r2SCAN+U run on NiTi3V2(PO4)6 (R3) finished: volume magnetization μ_0M = 0.21 T
r²SCAN run on Ti5Sn4 (P63/mcm, No. 193) finished: volume magnetization μ_0M = 0.058 T, DOS spin polarization at E_F = -15 %
r²SCAN run on Mn6NiPdN2 (P4/mmm, No. 123) finished: volume magnetization μ_0M = 0.027 T, DOS spin polarization at E_F = -2 %
r²SCAN run on Rh2IrPt9 (P4/mmm, No. 123) finished: volume magnetization μ_0M = 0.11 T, DOS spin polarization at E_F = 5 %
r2SCAN+rVV10 run on AgCu2PuCl8 (P-1, No. 2) finished: volume magnetization μ_0M = 0.12 T
r²SCAN run on Y2ZnSi (P21/m, No. 11) finished: volume magnetization μ_0M = 0.080 T, DOS spin polarization at E_F = 23 %
r²SCAN run on PuCoSb (F-43m, No. 216) finished: volume magnetization μ_0M = 0.71 T
r2SCAN+U run on RbCeMgCl6 (P-31c, No. 163) finished: volume magnetization μ_0M = 0.039 T
r2SCAN+U+rVV10 run on Cs2KCu2Br6 (C2/m, No. 12) finished: volume magnetization μ_0M = 0.030 T, DOS spin polarization at E_F = -100 %
r²SCAN run on Fe6RhIr (P4/mmm) finished: volume magnetization μ_0M = 2.21 T, DOS spin polarization at E_F = -26 %
r2SCAN+rVV10 run on RbPuTe2 (R-3m, No. 166) finished: volume magnetization μ_0M = 0.38 T
r2SCAN+U+rVV10 run on KMoBr6 (C2/c, No. 15) finished: volume magnetization μ_0M = 0.047 T, DOS spin polarization at E_F = 99 %